{"compound": "niobium(IV) carbide", "space_group": "Fm3̄m, No. 225", "system": "Sn impurity, rich limits set by the pure elements or spontaneous vacancies, ignoring other compounds", "method": "optB86b-vdW on r²SCAN geometries", "remark": "the same calculation in r2SCAN missed its lab check; this route is in doubt", "activation energy for Nb-vacancy-mediated diffusion at equilibrium under Nb-rich conditions, referenced to the most stable site [eV]": 8.35, "Q (V_C mechanism, equilibrium, Nb-rich, from the most stable site) [eV]": 5.56, "Q (V_Nb mechanism, equilibrium, C-rich, from the most stable site) [eV]": 8.22, "activation energy for C-vacancy-mediated diffusion at equilibrium under C-rich conditions, referenced to the most stable site [eV]": 5.93}
{"compound": "niobium disilicide", "space_group": "P6₂22, No. 180", "system": "Co impurity, rich limits set by the pure elements or spontaneous vacancies, ignoring other compounds", "method": "DFT-r2SCAN", "remark": "this method missed its lab check; this route is in doubt", "activation energy for Nb-vacancy-mediated diffusion at equilibrium under Nb-rich conditions, referenced to the most stable site [eV]": 10.25, "Q (V_Nb mechanism, equilibrium, Si-rich, from the most stable site) [eV]": 6.76}